Calculated properties

DD-r2SCAN run on monoclinic zirconium oxide (space group P21/c), F interstitial, net spin moment: 2 μB for charge +1, 1 μB for charge 0, metastable defect configuration for charge +1 (remark: the same atoms are lower as another defect; the carrier changes its orbital on the way; the host also self-traps holes; such barriers missed their lab check, and real ones can be far lower) finished: Marcus barrier height for hole trapping at the defect with charge 0 = 0.03 eV
hybrid DFT (HSE06) run on monoclinic hafnium dioxide (space group P21/c), complex of the H interstitial and the N interstitial, net spin moment: 1 μB for charge -1, 0 μB for charge -2, metastable defect configuration for charge -2 (remark: one charge is never the lowest (negative U); the same atoms are lower as another defect; the host also self-traps holes; such barriers missed their lab check, and real ones can be far lower) finished: Marcus barrier height for hole trapping at the defect with charge -2 = 0.22 eV
HISS run on diamond cubic Si (space group Fd-3m), Y on Si's site, net spin 1 μB at charge 0 and 0 μB at charge -1 (remark: such barriers missed their lab check, and real ones can be far lower) finished: Marcus barrier height for hole trapping at the defect with charge -1 = 0.81 eV
HISS run on α-quartz SiO2 (space group P3221), interstitial Pt, net spin 1 μB at charge +1 and 0 μB at charge 0 (remark: such barriers missed their lab check, and real ones can be far lower) finished: Marcus barrier height for electron trapping at the defect with charge +1 = 1.00 eV, classical thermal barrier for hole capture from the 1D configuration-coordinate model, starting charge state 0 = 2.31 eV, Marcus barrier height for hole trapping at the defect with charge 0 = 1.17 eV
hybrid DFT (HSE06) run on 4H-SiC (space group P63mc), F on C's site, on the quasi-cubic site of C, net spin 1 μB at charge +2 and 0 μB at charge +1 (remark: one charge is never the lowest (negative U); other motions may carry the capture; such barriers missed their lab check, and real ones can be far lower) finished: Marcus barrier height for electron trapping at the defect with charge +2 = 0.43 eV
DFT (r2SCAN) run on rutile GeO2 (space group P42/mnm), Ti on Ge's site, net spin 0 μB at charge 0 and 1 μB at charge -1 (remark: one charge would lose its carrier to a band; from an extrapolated curve; such barriers missed their lab check, and real ones can be far lower) finished: Marcus barrier height for electron trapping at the defect with charge 0 = 0.46 eV, Marcus barrier height for hole trapping at the defect with charge -1 = 1.98 eV
HISS run on zinc-blende SiGe (space group F-43m), Nb dopant on a Si site, ordered-alloy cell, N↑ − N↓ equivalent to 1 μB with defect charge 0 and 2 μB with defect charge -1 (remark: such barriers missed their lab check, and real ones can be far lower) finished: Marcus barrier height for hole trapping at the defect with charge -1 = 2.33 eV
HISS run on HfZrO4 (hafnium zirconate) (space group Pc), Co dopant on a Hf site, spin state with total moment 4 μB for defect charge -1 and 3 μB for defect charge -2 (remark: such barriers missed their lab check, and real ones can be far lower) finished: Marcus barrier height for electron trapping at the defect with charge -1 = 2.04 eV
DD-r2SCAN run on β-gallia, Ga vacancy defect, gallium site having 4 oxygen neighbours, mean distance 1.84 Å, excess of spin-up over spin-down worth 1 μB at charge 0 and 2 μB at charge -1, charge 0 relaxed to a metastable form (remark: one charge is never the lowest (negative U); may be a broken-symmetry spin state; other motions may carry the capture; such barriers missed their lab check, and real ones can be far lower) finished: Marcus barrier height for electron trapping at the defect with charge 0 = 0.87 eV
DFT (r2SCAN) run on cubic yttrium(III) oxide, O vacancy defect, spin state with total moment 0 μB for defect charge 0 and 1 μB for defect charge -1 (remark: from an extrapolated curve; such barriers missed their lab check, and real ones can be far lower) finished: Marcus barrier height for electron trapping at the defect with charge 0 = 0.12 eV
DD-r2SCAN run on wurtzite GaN (space group P63mc), K on Ga's site, net spin 0 μB at charge +2 and 1 μB at charge +1 (remark: the spin is unsure; may be a broken-symmetry spin state; other motions may carry the capture; such barriers missed their lab check, and real ones can be far lower) finished: Marcus barrier height for electron trapping at the defect with charge +2 = 2.15 eV
hybrid DFT (HSE06) run on Ge (germanium), substitutional Mn impurity, spin state with total moment 3 μB for defect charge 0 and 4 μB for defect charge -1 (remark: may be a broken-symmetry spin state; such barriers missed their lab check, and real ones can be far lower) finished: Marcus barrier height for electron trapping at the defect with charge 0 = 1.84 eV, Marcus barrier height for hole trapping at the defect with charge -1 = 0.12 eV
DD-r2SCAN run on β-trisilicon tetranitride, As dopant on a Si site, net spin moment: 1 μB for charge 0, 0 μB for charge -1, metastable defect configuration for charge 0 (remark: it has rearranged away from the named sites; one charge is never the lowest (negative U); such barriers missed their lab check, and real ones can be far lower) finished: Marcus barrier height for hole trapping at the defect with charge -1 = 0.48 eV
hybrid DFT (HSE06) run on ZnO (zinc(II) oxide), O vacancy defect, spin state with total moment 1 μB for defect charge +1 and 0 μB for defect charge 0 (remark: one charge is never the lowest (negative U); such barriers missed their lab check, and real ones can be far lower) finished: Marcus barrier height for electron trapping at the defect with charge +1 = 0.00 eV, classical thermal barrier for hole capture from the 1D configuration-coordinate model, starting charge state 0 = 0.03 eV, Marcus barrier height for hole trapping at the defect with charge 0 = 0.02 eV
DD-r2SCAN run on hexagonal lanthanum(III) oxide (space group P-3m1), H interstitial, net spin moment: 1 μB for charge 0, 0 μB for charge -1, metastable defect configuration for charge 0 (remark: one charge is never the lowest (negative U); the host also self-traps holes; such barriers missed their lab check, and real ones can be far lower) finished: Marcus barrier height for hole trapping at the defect with charge -1 = 0.17 eV
DD-r2SCAN run on cubic indium sesquioxide, Cu dopant on an In site, indium site having 6 oxygen neighbours, mean distance 2.19 Å, excess of spin-up over spin-down worth 2 μB at charge 0 and 1 μB at charge -1, charge 0 relaxed to a metastable form (remark: such barriers missed their lab check, and real ones can be far lower) finished: Marcus barrier height for electron trapping at the defect with charge 0 = 0.12 eV